Simulation summary

| Crystal | Space group | Method | Remark | Mixing enthalpy with respect to Pm In3GaN4 and Pm Al3GaN4 [meV per atom] |
|---|---|---|---|---|
| Al3In3Ga2N8 | Cm | LDA | doubtful: it includes the strain energy of another functional's geometry | 57.24 |
| ordered Al0.25In0.5Ga0.25N | Pm, #6 | revPBE | - | 67.47 |